DFT results

Q: What does r2SCAN+D4 give for Cd2P2Se6 in R-3?
A: The magnetic moment per atom is 0.00 μB per atom.

Task: estimate the r2SCAN+rVV10 result for ilmenite-type TiSnO3.
Answer: magnetic moment per atom 0.00 μB per atom

Q: What does r2SCAN give for RbKWO4 in Cm, monoclinic?
A: The magnetic moment per atom is 0.00 μB per atom.

Q: What does HSE06 give for SrCu2GeSe4 in Ama2?
A: The magnetic moment per atom is 0.00 μB per atom.

Q: What does r2SCAN+rVV10 give for KLaTe2 in P-3m1, trigonal?
A: The magnetic moment per atom is 0.00 μB per atom.

Task: estimate the r2SCAN+rVV10 result for Y3ThIrBr5 in Cm, monoclinic.
Answer: magnetic moment per atom 0.00 μB per atom

Task: estimate the r2SCAN+D4 result for NbSBr2 in C2, monoclinic.
Answer: magnetic moment per atom 0.00 μB per atom

Task: estimate the r2SCAN result for Cu2ZnHfTe4 in P-42m, tetragonal.
Answer: magnetic moment per atom 0.00 μB per atom

Q: What does r2SCAN give for Cs2Cd(SeO3)2 in R-3m, rhombohedral?
A: The magnetic moment per atom is 0.00 μB per atom.

Task: estimate the r2SCAN+rVV10 result for K2CdSn4 in Imm2, orthorhombic.
Answer: magnetic moment per atom 0.00 μB per atom

Task: estimate the r2SCAN result for barium tellurite (BaTeO3) in R3c, rhombohedral.
Answer: magnetic moment per atom 0.00 μB per atom

Q: What does r2SCAN+rVV10 give for InSeBr in Pmmn?
A: The magnetic moment per atom is 0.00 μB per atom.